DFT results

Task: estimate the PET-OMAD-S (machine-learned potential) result for TiNiSi$_{2}$ [P4/mmm] (+1.5% biaxial strain in the (110) plane).
Answer: energy relative to the unstrained cell 5.208 meV/atom and mean in-plane stress, positive in tension 4.375 GPa

Q: What does PET-OMat-S (machine-learned potential) give for GeSn$_{7}$ [P-43m] (+1.6% uniaxial strain along [110])?
A: The energy relative to the unstrained cell is 1.312 meV/atom and the uniaxial stress, positive in tension is 0.785 GPa.

Task: estimate the rigid-ion Morse (force field) result for CaGe2O5 [P-1] (+3% uniaxial strain along [010], other dimensions held) (remark: doubtful).
Answer: energy relative to the unstrained cell 7.955 meV/atom and uniaxial stress, positive in tension 6.831 GPa

Task: estimate the PET-MAD-S 1.6 (machine-learned potential) result for CsKTeCl$_{6}$ [F-43m] (-1% uniaxial strain along [110]).
Answer: energy relative to the unstrained cell 0.202 meV/atom and uniaxial stress, positive in tension -0.212 GPa

Task: estimate the SevenNet-l3i5+D3(BJ) (machine-learned potential) result for AlAs6Ga6InP2 [Cm, No. 8] ([100], [010] shear strain component = +2.25%).
Answer: energy relative to the unstrained cell 1.177 meV/atom and shear stress 0.740 GPa

Task: estimate the GGA-PBEsol result for NbMoO$_{5}$ [Amm2] (-2.4% biaxial strain in the (001) plane) (remark: doubtful).
Answer: energy relative to the unstrained cell 20.17 meV/atom

Task: estimate the GFN1-xTB (tight binding) result for SnSi2 [I-4m2] (-0.75% biaxial strain in the (001) plane).
Answer: energy relative to the unstrained cell 0.826 meV/atom and mean in-plane stress, positive in tension -0.710 GPa

Task: estimate the r²SCAN result for paraelectric SrBi$_{2}$Ta$_{2}$O$_{9}$ [I4/mmm] (-3% biaxial strain in the (001) plane) (remark: doubtful: two programs disagree under PBEsol).
Answer: energy relative to the unstrained cell 29.31 meV/atom